Calculated properties

Formula	System	Theory	Effective coordination number of N	Mean bond length of N [Å]
(Zn, Ta)-codoped AlN in the rocksalt structure (25% and 12.5% of cation sites, respectively)	zero external stress, random alloy modelled by one Al30Zn12Ta6N48 SQS	r2SCAN+rVV10	5.7	2.071
zinc-blende-type GaN alloyed with Zn and Zr at cation fractions of 12.5% and 12.5%, respectively	zero external stress, random alloy modelled by one Ga36Zn6Zr6N48 SQS	r2SCAN+rVV10	3.9	1.972
Al0.67Sc0.33N constrained to the flat-layered hexagonal structure and containing 18.8% Be on a cation basis plus compensating V_N on 6.25% of the N sublattice	zero external stress, random alloy modelled by one Al23Sc16Be9N45 SQS	r2SCAN+rVV10	4.1	1.946
Al0.83Sc0.17N in the NaCl (B1) structure containing 2.08% yttrium on the metal sites	zero external stress, random alloy modelled by one Al39Sc8YN48 SQS	r2SCAN+rVV10	5.8	2.066
(Mg, Ti)-codoped AlN in the rocksalt structure (25% and 25% of cation sites, respectively)	zero external stress, random alloy modelled by one Al24Mg12Ti12N48 SQS	r2SCAN+rVV10	5.8	2.070
(Ca, Ta) co-doped layered hexagonal GaN with 8.33% Ca and 4.17% Ta on the cation sites, layers held flat	zero external stress, random alloy modelled by one Ga42Ca4Ta2N48 SQS	r2SCAN+rVV10	3.6	1.970
Al0.83Sc0.17N in the NaCl (B1) structure containing 8.33% gallium on the metal sites	zero external stress, random alloy modelled by one Al36Sc8Ga4N48 SQS	r2SCAN+rVV10	5.9	2.063
Ga0.75Sc0.25N in the NaCl (B1) structure containing 16.7% lutetium on the metal sites	zero external stress, random alloy modelled by one Ga28Sc12Lu8N48 SQS	r2SCAN+rVV10	5.7	2.177
layered hexagonal (held flat) Al0.75Sc0.25N with Hf on 12.5% of the cation sites and compensating vacancies on 4.17% of the cation sites	stress-free, one quasi-random Al28Sc12Hf6N48 cell	r2SCAN+rVV10	4.2	2.012
wurtzite-type Al0.67Sc0.33N containing Si at 18.8% of cation sites and charge-balancing cation vacancies at 6.25% of cation sites	zero external stress, random alloy modelled by one Al20Sc16Si9N48 SQS	r2SCAN+rVV10	3.3	1.892
sphalerite-type Al0.75Sc0.25N with Ga occupying 33.3% of the cation sublattice	zero external stress, random alloy modelled by one Al20Ga16Sc12N48 SQS	r2SCAN+rVV10	3.9	1.953
wurtzite-structure Al0.67Sc0.33N with 8.33% of its cation sites occupied by Y	(0001) film, εxx = εyy = 0%, single SQS cell (Al28Sc16Y4N48)	r2SCAN+rVV10	3.7	1.970
Be and Sn co-doped wurtzite AlN (4.17% and 4.17% of cation sites, respectively)	zero external stress, random alloy modelled by one Al44Be2Sn2N48 SQS	r2SCAN+rVV10	4.0	1.892
h-BN-like Al0.75Sc0.25N with 16.7% Y substitution on the cation sublattice, layers constrained to be planar	in-plane cell vectors of the wurtzite phase's (0001) plane scaled by +1% biaxial strain, one special quasi-random Al28Sc12Y8N48 cell	r2SCAN+rVV10	3.6	1.963
Zn and Si co-doped wurtzite GaN (16.7% and 16.7% of cation sites, respectively)	(0001) film, εxx = εyy = +2%, single SQS cell (Ga32Zn8Si8N48)	r2SCAN+rVV10	3.7	1.917
Mg and Nb co-doped wurtzite GaN (8.33% and 4.17% of cation sites, respectively)	zero external stress, random alloy modelled by one Ga42Mg4Nb2N48 SQS	r2SCAN+rVV10	4.0	1.954
(Mg, Zr)-codoped GaN in the rocksalt structure (12.5% and 12.5% of cation sites, respectively)	zero external stress, random alloy modelled by one Ga36Mg6Zr6N48 SQS	r2SCAN+rVV10	5.9	2.136
Li and Ti co-doped wurtzite GaN (2.08% and 4.17% of cation sites, respectively)	zero external stress, random alloy modelled by one Ga45Ti2LiN48 SQS	r2SCAN+rVV10	4.0	1.945